Formula & Case & Functional & Remark & Result \\
\hline
amorphous In-Ga-Zn oxide (In:Ga:Zn = 1:1:2) & O atom (bonded to 4 Zn; 2.91 Å from the defect) at an O vacancy holding two H (charge +2; as one H on metal and a hydroxyl; the missing O was bonded to 1 In, 1 Ga and 2 Zn; nearest metals Zn at 2.0 Å, Zn at 2.0 Å, In at 2.2 Å, Ga at 2.4 Å and Zn at 3.4 Å) & LAK on r²SCAN geometries & such values missed their lab check; a learned potential made the glass & ¹⁷O C_Q 2.74 MHz \\
In₂O₃ in the amorphous state & O atom (bonded to 4 In; 3.00 Å from the defect) at an O vacancy (charge +2; the missing O was bonded to 3 In; nearest metals In at 2.1 Å, In at 2.2 Å, In at 2.4 Å, In at 2.8 Å and In at 3.3 Å) & r2SCAN & such values missed their lab check; a learned potential made the glass; the sign means little, as η is near 1 & ¹⁷O C_Q 2.64 MHz; ηQ 0.93 \\
amorphous Ga-Zn oxide (Ga:Zn = 1:5) & O atom (bonded to 4 Zn at 1.96 to 2.02 Å), defect-free, quenched sample 7 & LAK on r²SCAN geometries & such values missed their lab check; a learned potential made the glass & ¹⁷O C_Q -2.37 MHz \\
amorphous In-Zn-O with In:Zn = 2:1 & O atom (bonded to 1 In and 3 Zn; 2.74 Å from the defect) at interstitial H (charge -1; as H on metal; nearest metals In at 1.9 Å, In at 2.0 Å, In at 2.2 Å, In at 3.0 Å and Zn at 3.3 Å) & HSE06 on r²SCAN geometries & such values missed their lab check; a learned potential made the glass; usually not the lowest form at this charge; includes a lasting rearrangement of the glass & ¹⁷O C_Q -2.04 MHz \\
a-InGaZnO (In:Ga:Zn = 2:3:1) & O atom (bonded to 3 Ga; 2.61 Å from the defect) at an O vacancy with one H 2.0 Å away (charge -1; as H on metal; the missing O was bonded to 1 In and 2 Ga; the metals nearest to the vacant site are In at 1.5 Å, Ga at 2.0 Å, Ga at 2.6 Å, Zn at 3.3 Å and Ga at 3.4 Å) & HSE06 on r²SCAN geometries & such values missed their lab check; a learned potential made the glass; it may ionize in a larger cell; metals trap two of the electrons, and in HSE06 such forms are almost never as stable as charge +1 & ¹⁷O C_Q 4.99 MHz \\
amorphous In-Ga-O with In:Ga = 1:2 & O atom (bonded to 2 In and 1 Ga; to 3 In and 1 Ga without the defect; 2.53 Å from the defect) at interstitial H (charge -1; as H on metal; nearest metals In at 1.7 Å, In at 2.3 Å, Ga at 3.0 Å, In at 3.1 Å and Ga at 3.1 Å) & LAK on r²SCAN geometries & such values missed their lab check; a learned potential made the glass; usually not the lowest form at this charge & ¹⁷O C_Q 3.43 MHz \\
a-InGaZnO (In:Ga:Zn = 1:3:2) & O atom (bonded to 2 Ga and 1 Zn; 2.73 Å from the defect) at interstitial H (charge -1; as a hydroxyl; nearest metals Ga at 2.4 Å, Zn at 2.4 Å, In at 2.7 Å, Ga at 3.0 Å and Ga at 3.0 Å) & r2SCAN & such values missed their lab check; a learned potential made the glass; metals trap two of the electrons, and in HSE06 such forms are almost never as stable as charge +1 & ¹⁷O C_Q -4.46 MHz; ηQ 0.77 \\
a-InGaZnO (In:Ga:Zn = 5:1:6) & O atom (bonded to 1 In and 3 Zn; 3.09 Å from the defect) at an O vacancy (charge 0; the missing O was bonded to 1 In, 1 Ga and 2 Zn; nearest metals Ga at 1.4 Å, Zn at 1.6 Å, Zn at 1.7 Å, In at 2.7 Å and Zn at 3.3 Å) & r2SCAN & such values missed their lab check; a learned potential made the glass & ¹⁷O C_Q -1.78 MHz; ηQ 0.62 \\
amorphous In-Ga-O with In:Ga = 2:1 & O atom (neighbours Ga at 1.88 Å (which has 4 O), In at 2.22 Å (5 O), In at 2.26 Å (5 O); 3.93 Å from the defect) at an O vacancy holding one H (charge +1; as H on metal; the missing O was bonded to 4 In; nearest metals In at 2.0 Å, In at 2.3 Å, In at 2.4 Å, In at 2.5 Å and In at 3.3 Å) & r2SCAN & such values missed their lab check; a learned potential made the glass; includes a lasting rearrangement of the glass & ¹⁷O C_Q 4.85 MHz; ηQ 0.53 \\
amorphous In-Ga-O with In:Ga = 1:1 & O atom (bonded to 2 In and 1 Ga; 2.93 Å from the defect) at an O vacancy (charge 0; the missing O was bonded to 1 In and 2 Ga; nearest metals In at 1.3 Å, Ga at 1.6 Å, In at 3.5 Å, Ga at 3.5 Å and Ga at 3.5 Å) & HSE06 on r²SCAN geometries & such values missed their lab check; a learned potential made the glass; includes a lasting rearrangement of the glass & ¹⁷O C_Q 5.26 MHz \\
amorphous In-Zn-O with In:Zn = 1:3 & O atom (bonded to 2 In and 2 Zn at 1.99 to 2.27 Å), no defects, quench #6 & r²SCAN with semicore states & such values missed their lab check; a learned potential made the glass & ¹⁷O C_Q 2.43 MHz \\
a-InGaZnO (In:Ga:Zn = 10:1:1) & O atom (bonded to 3 In at 2.08 to 2.13 Å), no defects, quench #5 & LAK on r²SCAN geometries & such values missed their lab check; a learned potential made the glass & ¹⁷O C_Q 4.08 MHz \\
amorphous In-Zn oxide (In:Zn = 1:1) & O atom (bonded to 1 In and 3 Zn; 1.83 Å from the defect) at interstitial H (charge +1; as a hydroxyl; nearest metals Zn at 2.5 Å, Zn at 2.6 Å, Zn at 2.6 Å, In at 2.6 Å and In at 2.8 Å) & LAK on r²SCAN geometries & such values missed their lab check; a learned potential made the glass & ¹⁷O C_Q -2.95 MHz \\
amorphous In-Ga oxide (In:Ga = 3:1) & O atom (bonded to 3 In and 1 Ga at 2.08 to 2.29 Å), defect-free, quenched sample 5 & LAK on r²SCAN geometries & such values missed their lab check; a learned potential made the glass & ¹⁷O C_Q -2.91 MHz \\
amorphous Ga-Zn-O with Ga:Zn = 5:1 & O atom (neighbours Ga at 1.84 Å (which has 4 O), Ga at 1.89 Å (4 O), Ga at 1.92 Å (4 O); 2.33 Å from the defect) at an O vacancy (charge +2; the missing O was bonded to 3 Ga; nearest metals Ga at 1.9 Å, Ga at 2.2 Å, Ga at 2.3 Å, Ga at 3.0 Å and Ga at 3.5 Å) & LAK on r²SCAN geometries & such values missed their lab check; a learned potential made the glass & ¹⁷O C_Q 6.00 MHz; ηQ 0.56 \\
amorphous In-Zn-O with In:Zn = 5:1 & O atom (bonded to 3 In and 1 Zn at 2.02 to 2.20 Å), no defects, quench #5 & r²SCAN with semicore states & such values missed their lab check; a learned potential made the glass; the sign means little, as η is near 1 & ¹⁷O C_Q -1.37 MHz \\
a-InGaZnO (In:Ga:Zn = 2:1:2) & O atom (bonded to 3 In; 3.00 Å from the defect) at an O vacancy holding one H (charge +1; as H on metal; the missing O was bonded to 2 In and 1 Ga; nearest metals In at 2.0 Å, Ga at 2.0 Å, In at 2.1 Å, Ga at 3.2 Å and Zn at 3.6 Å) & HSE06 on r²SCAN geometries & such values missed their lab check; a learned potential made the glass; includes a lasting rearrangement of the glass & ¹⁷O C_Q 4.22 MHz \\
a-InGaZnO (In:Ga:Zn = 2:1:1) & O atom (bonded to 2 In and 1 Zn; 3.66 Å from the defect) at interstitial H (charge -1; as a hydroxyl; nearest metals Zn at 2.6 Å, Ga at 2.7 Å, In at 2.7 Å, In at 2.7 Å and Zn at 3.1 Å) & r2SCAN & such values missed their lab check; a learned potential made the glass; it may ionize in a larger cell; metals trap two of the electrons, and in HSE06 such forms are almost never as stable as charge +1 & ¹⁷O C_Q 5.98 MHz; ηQ 0.27 \\
amorphous In-Ga-Zn oxide (In:Ga:Zn = 5:1:3) & O atom (bonded to 3 In; 3.57 Å from the defect) at an O vacancy holding one H (charge -1; as H on metal; the missing O was bonded to 3 In and 1 Zn; nearest metals In at 1.6 Å, In at 2.0 Å, Zn at 2.1 Å, In at 2.7 Å and In at 3.4 Å) & r2SCAN & such values missed their lab check; a learned potential made the glass; it may ionize in a larger cell; metals trap two of the electrons, and in HSE06 such forms are almost never as stable as charge +1 & ¹⁷O C_Q 4.36 MHz; ηQ 0.30 \\
a-InGaZnO (In:Ga:Zn = 1:4:1) & O atom (bonded to 2 Ga and 1 Zn; 3.58 Å from the defect) at an O vacancy holding two H (charge 0; as two H on metals; the missing O was bonded to 3 Ga and 1 Zn; nearest metals Ga at 1.7 Å, Ga at 2.0 Å, Ga at 2.4 Å, Zn at 2.7 Å and Ga at 3.5 Å) & r2SCAN & such values missed their lab check; a learned potential made the glass & ¹⁷O C_Q -4.45 MHz; ηQ 0.84 \\
amorphous In-Zn oxide (In:Zn = 1:5) & O atom (bonded to 3 Zn; to 4 Zn without the defect; 2.31 Å from the defect) at an O vacancy holding one H (charge +1; as H on metal; the missing O was bonded to 4 Zn; nearest metals Zn at 1.9 Å, Zn at 2.0 Å, Zn at 2.2 Å, Zn at 2.3 Å and Zn at 2.7 Å) & LAK on r²SCAN geometries & such values missed their lab check; a learned potential made the glass & ¹⁷O C_Q 3.39 MHz \\
amorphous In-Ga-O with In:Ga = 1:5 & O atom (bonded to 3 Ga; 3.52 Å from the defect) at an O vacancy (charge +2; the missing O was bonded to 2 Ga; nearest metals Ga at 2.7 Å, Ga at 2.7 Å, Ga at 2.9 Å, Ga at 2.9 Å and Ga at 3.4 Å) & r2SCAN & such values missed their lab check; a learned potential made the glass; includes a lasting rearrangement of the glass & ¹⁷O C_Q 4.97 MHz; ηQ 0.08 \\
amorphous In-Ga-Zn oxide (In:Ga:Zn = 1:2:1) & O atom (neighbours Ga at 1.85 Å (which has 4 O), In at 2.12 Å (5 O), In at 2.12 Å (4 O); 3.14 Å from the defect) at an O vacancy holding one H (charge +1; as H on metal; the missing O was bonded to 2 In and 1 Ga; nearest metals Ga at 1.9 Å, In at 2.3 Å, In at 2.3 Å, Zn at 3.0 Å and In at 3.7 Å) & LAK on r²SCAN geometries & such values missed their lab check; a learned potential made the glass & ¹⁷O C_Q 5.96 MHz; ηQ 0.18 \\
Ga₂O₃ in the amorphous state & O atom (bonded to 3 Ga; 2.68 Å from the defect) at an O vacancy (charge 0; the missing O was bonded to 3 Ga; nearest metals Ga at 1.4 Å, Ga at 1.6 Å, Ga at 2.3 Å, Ga at 3.1 Å and Ga at 3.6 Å) & HSE06 on r²SCAN geometries & such values missed their lab check; a learned potential made the glass & ¹⁷O C_Q 6.02 MHz \\
a-InGaZnO (In:Ga:Zn = 3:1:2) & O atom (bonded to 3 In and 1 Ga; 3.31 Å from the defect) at an O vacancy holding two H (charge 0; as two H on metals; the missing O was bonded to 1 In and 2 Zn; nearest metals Zn at 2.0 Å, In at 2.0 Å, Zn at 2.3 Å, In at 3.2 Å and Ga at 3.5 Å) & LAK on r²SCAN geometries & such values missed their lab check; a learned potential made the glass & ¹⁷O C_Q -1.23 MHz \\
amorphous Ga-Zn-O with Ga:Zn = 2:1 & O atom (bonded to 3 Ga; 2.47 Å from the defect) at an O vacancy (charge 0; the missing O was bonded to 2 Ga and 2 Zn; nearest metals Zn at 1.6 Å, Zn at 1.6 Å, Ga at 1.9 Å, Ga at 2.5 Å and Ga at 3.5 Å) & LAK on r²SCAN geometries & such values missed their lab check; a learned potential made the glass & ¹⁷O C_Q 3.91 MHz \\
amorphous Ga-Zn-O with Ga:Zn = 1:1 & O atom (bonded to 2 Ga and 1 Zn; 3.29 Å from the defect) at an O vacancy with one H 2.4 Å away (charge -1; as H on metal; the missing O was bonded to 1 Ga and 2 Zn; the metals nearest to the vacant site are Ga at 1.4 Å, Zn at 1.6 Å, Zn at 1.7 Å, Ga at 3.3 Å and Ga at 3.4 Å) & r2SCAN & such values missed their lab check; a learned potential made the glass; metals trap two of the electrons & ¹⁷O C_Q 3.84 MHz; ηQ 0.80 \\
amorphous In-Ga-Zn oxide (In:Ga:Zn = 4:2:3) & O atom (bonded to 3 In and 1 Zn; 3.27 Å from the defect) at an O vacancy with one H 3.4 Å away (charge -1; as H on metal; the missing O was bonded to 1 In, 1 Ga and 2 Zn; the metals nearest to the vacant site are In at 1.4 Å, In at 2.1 Å, In at 2.1 Å, Zn at 3.0 Å and Ga at 3.4 Å) & HSE06 on r²SCAN geometries & such values missed their lab check; a learned potential made the glass; metals trap two of the electrons, and in HSE06 such forms are almost never as stable as charge +1 & ¹⁷O C_Q -2.61 MHz \\
a-InGaZnO (In:Ga:Zn = 2:1:3) & O atom (neighbours Zn at 1.92 Å (which has 4 O), Zn at 1.93 Å (4 O), In at 2.08 Å (5 O); 2.77 Å from the defect) at an O vacancy holding one H (charge -1; as H on metal; the missing O was bonded to 3 In and 1 Zn; nearest metals In at 2.0 Å, In at 2.1 Å, Zn at 2.4 Å, Zn at 3.2 Å and Zn at 3.2 Å) & HSE06 on r²SCAN geometries & such values missed their lab check; a learned potential made the glass; it may ionize in a larger cell; metals trap two of the electrons, and in HSE06 such forms are almost never as stable as charge +1; includes a lasting rearrangement of the glass & ¹⁷O C_Q 4.25 MHz; ηQ 0.77 \\
a-InGaZnO (In:Ga:Zn = 1:1:4) & O atom (bonded to 4 Zn; 3.24 Å from the defect) at an O vacancy (charge 0; the missing O was bonded to 4 Zn; nearest metals Zn at 1.6 Å, Zn at 1.7 Å, Zn at 1.8 Å, Zn at 1.8 Å and Ga at 3.5 Å) & LAK on r²SCAN geometries & such values missed their lab check; a learned potential made the glass & ¹⁷O C_Q 2.13 MHz \\
amorphous Ga-Zn-O with Ga:Zn = 1:2 & O atom (bonded to 2 Ga and 2 Zn; 3.77 Å from the defect) at an O vacancy (charge +2; the missing O was bonded to 1 Ga and 3 Zn; nearest metals Zn at 2.1 Å, Ga at 2.3 Å, Zn at 2.5 Å, Zn at 2.7 Å and Zn at 2.9 Å) & HSE06 on r²SCAN geometries & such values missed their lab check; a learned potential made the glass; includes a lasting rearrangement of the glass & ¹⁷O C_Q 2.83 MHz \\
low-density non-crystalline InGaZnO₄ (mass density 5.24 g/cm³) & O atom (bonded to 1 In, 1 Ga and 1 Zn; 2.86 Å from the defect) at an O vacancy with one H 4.2 Å away (charge -1; as H on metal; the missing O was bonded to 2 In and 1 Zn; the metals nearest to the vacant site are In at 1.6 Å, In at 1.8 Å, Zn at 2.2 Å, Zn at 2.6 Å and In at 3.4 Å) & r2SCAN & such values missed their lab check; a learned potential made the glass; metals trap two of the electrons, and in HSE06 such forms are almost never as stable as charge +1 & ¹⁷O C_Q 4.88 MHz; ηQ 0.22 \\